{"formula": "Y3Te4", "sg": "No. 12", "xc": "r2SCAN+rVV10", "rigidity modulus [GPa]": 28.2, "Young's modulus E [GPa]": 69.0, "Poisson's ratio (μ)": 0.22, "ρ_calc [g/cm^3]": 5.68, "bulk modulus (K) [GPa]": 41.6, "universal anisotropy factor AU": 0.70}
{"formula": "AlMgCe3S7", "sg": "No. 173", "xc": "r2SCAN", "mean Bader charge on cerium atoms [e]": 1.93, "mean Bader charge on magnesium atoms [e]": 1.69, "mean Bader charge on aluminum atoms [e]": 2.35, "mean Bader charge on sulfur atoms [e]": -1.41}